DFT results

Q: What does r2SCAN+rVV10 give for a CaI2 (0001) (P-3m1)/NiPS3 (001) (C2/m) junction?
A: The separation work is 0.195 J/m², the shortest interfacial contact distance is 3.71 angstrom and the interface dipole is -0.0273 eV.

Task: estimate the r2SCAN+rVV10 result for a Pd3Sn (111) (Pm-3m)/BAs (111)B (F-43m) junction, coincidence cell 2 (remark: this method failed a lab check: work of separation).
Answer: separation work 2.37 J/m²